DFT results

Within HSE06+D3(BJ)//r2SCAN+rVV10, a single Rh adatom on α-cristobalite SiO2(101) with 4.9 Si-H per nm² (with any surface reaction taken into account) (remark: the same calculation in r2SCAN+rVV10 missed its lab check; it reacts with the surface, and a lower structure may well be missing) is found to have a binding energy against the free atom (positive if bound) of 2.27 eV.
Within RPBE on rescaled r2SCAN geometries, a free-standing 1.04 nm diameter [110] nanowire of cubic Mo (molybdenum) in Im-3m, no. 229 (24 atoms per period) (remark: not checked against measurements) is found to have an excess energy over the bulk crystal (0 K) of 1.093 eV/atom and an excess energy per nominal surface area (0 K) of 2.86 J/m².